{"compound": "As4Fe3Ni", "space_group": "Pm", "method": "r2SCAN", "formation energy [eV per atom]": -0.13}